With r²SCAN-D4/SMD//B3LYP-D4, we obtain for the Ti–N hydrolysis step in wet etching of surface-oxidized titanium nitride by pure water (TiF3-NHTi(OH)3 cluster) (hydrolyzed in pure water, 3 more waters included explicitly) (remark: this method missed its lab check; includes the metal's uptake of water; the metal may hold too few waters; forms with a further bridge, which can be much lower, were left out) a reactant-complex free energy at 25 °C, referenced to the free reactants of -89.2 kJ/mol, a ΔG(separated reactants → TS) at 25 °C for Ti–N rupture of -59.3 kJ/mol and a ΔGPC relative to isolated reactants (T = 25 °C) of -149.0 kJ/mol.
Calculations on a surface O atom (bonded to 2 Zn, and to B of the adsorbate; 1.8 Å below the adsorbate-free surface's top heavy atom) beside reacted B2H6 (rearranged) on wurtzite ZnO(10-10) fluorinated to 11.9 F/nm² (adsorption density 0.75 nm⁻²) with r²SCAN ΔSCF on r²SCAN+rVV10 geometries (remark: its lab check passed, but had no case like this; the surface is metastable, as it has a lower form; other products may be lower) yield an O 1s core-level binding energy (CLBE, from the surface's pre-adsorption vacuum level, aligned to one measured peak) of 537.68 eV, an O 1s binding energy shift relative to the substrate peak of 0.51 eV, an O 1s initial-state shift vs. the substrate line of -0.34 eV and an O 1s XPS shift due to final-state effects, measured from the substrate's own peak of 0.85 eV.
With r²SCAN with semicore states, we obtain for an O atom (bonded to 3 In and 1 Ga at 1.97 to 2.26 Å) in amorphous In-Ga oxide (In:Ga = 3:1) (defect-free, quenched sample 5) (remark: such values missed their lab check; a learned potential made the glass) an electric quadrupole coupling constant C_Q of the O-17 nucleus of 1.83 MHz.
Calculations on the removal of one surface atom as SrCl2(g) on SrTiO3(001) (tetragonal, TiO2-terminated), starting from the bare surface, with 2.5 O per square nanometre exchanged for 2 Cl apiece (1.21 nm² surface cell) with rev-vdW-DF2//r²SCAN+rVV10 (remark: not checked against measurements; an upper bound) yield an energy required for removal at the least strongly held site found, any ligands being taken from the surface of 6.00 eV.